Computed values

* Sr2AuO2Br (space group R-3m), (10-14) surface plane: r2SCAN+rVV10 ionization energy 4.37 eV
* Ba2CuO2I (space group R-3m), (10-14) surface plane: r2SCAN+rVV10 ionization energy 3.86 eV
* diamond cubic Si (space group Fd-3m), (100) surface: r2SCAN ionization energy 5.11 eV; vs measured: ionisation energy = 5.3 eV (diamond, single crystal, (100) face, clean 2x1 reconstructed surface)
* Ba2CuO2Cl (space group R-3m), (10-14) surface: r2SCAN+rVV10 ionization energy 3.46 eV